compound	space group	system	method	result
Ca2NiSi3	P6/mmm	-	DFT (r2SCAN)	magnetic moment per atom 0.00 μ_B/atom
CsGe<sub>3</sub>P<sub>3</sub>	C2/m	-	r2SCAN+rVV10	ρ 4.10 g/cc; E<sub>compound</sub> − E<sub>competing</sub> phases 22 meV atom⁻¹; cohesive energy E<sub>c</sub> 3.62 eV/atom
LiPtRhO<sub>4</sub>	Imma	nitrogen substitutional on oxygen	the study of a defect (r2SCAN, against HSE06's band edges)	defect formation energy at mid-gap under the most favorable growth conditions 2.70 eV
W<sub>7</sub>Mo	Im-3m	-	r2SCAN with the RPA's correction	mean energy of a vacancy set including the random-phase approximation correction 3.93 eV